{"compound": "MnO6Sc2Zr", "space_group": "R3, no. 146", "method": "DFT (r2SCAN)", "density [g cm⁻³]": 4.587, "average nearest-neighbor distance [angstrom]": 2.064, "lattice parameter a [angstrom]": 5.383, "length of lattice vector c [angstrom]": 14.37, "Zr-site bond length averaged over the 6 nearest neighbours [angstrom]": 2.118}
{"compound": "Ni2IrPtCu2Al2", "space_group": "P-4m2", "method": "DFT (r2SCAN)", "density [g cm⁻³]": 11.26, "average nearest-neighbor distance [angstrom]": 2.539, "lattice parameter a [angstrom]": 4.251, "length of lattice vector c [angstrom]": 5.597, "Ni-site bond length averaged over the 8 nearest neighbours [angstrom]": 2.545}
{"compound": "Al4Ca2Ga3Pd", "space_group": "P-4m2, no. 115", "method": "DFT (r2SCAN)", "density [g cm⁻³]": 4.300, "average nearest-neighbor distance [angstrom]": 2.683, "lattice parameter a [angstrom]": 4.213, "length of lattice vector c [angstrom]": 10.96, "Pd-site bond length averaged over the 4 nearest neighbours [angstrom]": 2.534}
{"compound": "HfTiC", "space_group": "P4/nmm", "method": "DFT (r2SCAN)", "density [g cm⁻³]": 10.22, "average nearest-neighbor distance [angstrom]": 2.444, "lattice parameter a [angstrom]": 3.400, "length of lattice vector c [angstrom]": 6.704, "C-site bond length averaged over the 9 nearest neighbours [angstrom]": 2.474}
{"compound": "Rb3Na3Cd6AsP5", "space_group": "P31m", "method": "hybrid DFT (HSE06)", "density [g cm⁻³]": 4.277, "average nearest-neighbor distance [angstrom]": 2.838, "lattice parameter a [angstrom]": 7.669, "length of lattice vector c [angstrom]": 9.374, "Na-site bond length averaged over the 12 nearest neighbours [angstrom]": 3.229}
{"compound": "Ni2Se3", "space_group": "R-3m, no. 166", "method": "r2SCAN+rVV10", "density [g cm⁻³]": 6.756, "average nearest-neighbor distance [angstrom]": 2.345, "lattice parameter a [angstrom]": 3.542, "length of lattice vector c [angstrom]": 48.09, "Ni-site bond length averaged over the 6 nearest neighbours [angstrom]": 2.373}
{"compound": "Br3Si", "space_group": "R-3, no. 148", "method": "HSE06+D3", "density [g cm⁻³]": 3.030, "average nearest-neighbor distance [angstrom]": 2.198, "average distance from the Br site to its first coordination shell [angstrom]": 2.198}
{"compound": "Co3CuAg4", "space_group": "P3m1", "method": "r2SCAN+rVV10", "density [g cm⁻³]": 9.879, "average nearest-neighbor distance [angstrom]": 2.572, "lattice parameter a [angstrom]": 2.710, "length of lattice vector c [angstrom]": 17.75, "average distance from the Ag site to its first coordination shell [angstrom]": 2.723}
{"compound": "A15 AuNb3", "system": "-0.75% axial strain in the [001] direction", "method": "DFT (r2SCAN)", "density [g cm⁻³]": 11.19, "average nearest-neighbor distance [angstrom]": 2.674, "shortest bond length from Au to its first coordination sphere [angstrom]": 2.900, "distance from gold to the furthest atom in its first coordination sphere [angstrom]": 2.918, "average strain perpendicular to the loading direction [%]": 0.187}
{"compound": "MnNi2", "space_group": "Cmcm, no. 63", "method": "DFT (PBEsol)", "remark": "not the ground state", "density [g cm⁻³]": 9.134, "average nearest-neighbor distance [angstrom]": 2.435, "lattice parameter a [angstrom]": 2.435, "unit-cell edge length b [angstrom]": 12.82, "length of lattice vector c [angstrom]": 4.015, "Ni-site bond length averaged over the 12 nearest neighbours [angstrom]": 2.454}
{"compound": "AgNbO4Zn", "space_group": "I-4, no. 82", "method": "hybrid DFT (HSE06)", "density [g cm⁻³]": 4.627, "average nearest-neighbor distance [angstrom]": 1.938, "lattice parameter a [angstrom]": 5.224, "length of lattice vector c [angstrom]": 8.684, "Nb-site bond length averaged over the 4 nearest neighbours [angstrom]": 1.842}
{"compound": "HfNb3Co8Al4", "space_group": "Pm-3m", "method": "DFT (PBEsol)", "density [g cm⁻³]": 8.351, "average nearest-neighbor distance [angstrom]": 2.537, "lattice parameter a [angstrom]": 5.907, "Hf-site bond length averaged over the 8 nearest neighbours [angstrom]": 2.599}